First-principles data

formula  symmetry  case  theory  remark  result
Bi1 Zr8  I4/mmm, no. 139  V$_\text{Zr}^{0}$ (next to 1 Bi and 11 Zr), 27-atom cell  r2SCAN  -  average outward breathing displacement of the defect's nearest neighbours -0.009 Å; maximum host-atom displacement 0.139 Å
ordered Ta$_{0.8}$Nb$_{0.2}$C (001) surface  I4/m, no. 87  8.9 Å film  r2SCAN+SOC  -  work function φ 3.46 eV
Co2 Ni2 Pd1 (110) surface  I4/mmm, no. 139  3.6 Å film  PBEsol  -  magnetic moment per atom 1.11 μ_B/atom
Al1 Au2 Ca1 Ga1  -  (100) thin film, about 8 Å thick, with Zn for the outermost Al  MS-B86bl  -  work function φ 3.60 eV
Ga1 O3 V1 (10-10) surface  P6$_3$/mmc, no. 194  5.5 Å film  HSE06  doubtful  theoretical energy band gap 2.66 eV
ordered Cd$_{0.5}$Zn$_{0.5}$Se$_{0.5}$Te$_{0.5}$ (010) surface  Cc, no. 9  17.2 Å film  HSE06  -  CBM depth below vacuum 3.86 eV
Mo5 Ti2 V1  I4/mmm, no. 139  Vac$_\text{V}^{0}$, 32-atom cell  HSEsol  -  DOS within ~0.4 eV of E$_F$ 0.791 states/eV per atom
Al2 As2 Ga1 Sb1  Imm2, no. 44  -  PET-OMat-S (machine-learned potential)  -  lowest Γ-point phonon frequency excluding acoustic modes (imaginary reported as negative) 68.78 cm^-1
VPt5Ni6  Immm  neutral Pt vacancy (site 3 of 3), 36-atom cell, from the pure elements  r2SCAN  -  formation energy E$_f$ 2.14 eV
Cd1 Ge2 O6 Sn1 (001) surface  C2/c, no. 15  5.3 Å film  r2SCAN  doubtful: it includes the strain energy of another functional's geometry  E$_{surf}$ 0.44 J/m²
C40 CrSi2  P6222  S substituting for Cr, 1 in 9  r2SCAN  -  energy of substitution 4.94 eV
Co4 Cu1 (101) surface  I4/m, no. 87  8.9 Å film  r2SCAN  -  DOS within ~0.2 eV of E$_F$ 0.724 states/eV per atom; spin polarization around the Fermi energy -66.86 %; max. atomic spin moment m$_s$ 2.086 μ_B